Calculated properties

According to HSE06, the point defect Cu(i) in ordered Mg0.25Zn0.75Se (space group P-43m, cubic) (ordered phase of the alloy) has a distance from the Cu atom to its nearest neighbour, Se (charge +1) of 2.50 Å.